First-principles data

VSn₂ (No. 70), Sb at the Sn position (site 2 of 2), x_Sb = 12.5% | LDA | density of states within about 0.4 eV of the Fermi energy: 0.643 states/eV per atom
rock salt ZrN, B at the N position, x_B = 25% | PBE | density of states within about 0.4 eV of the Fermi energy: 0.301 states/eV per atom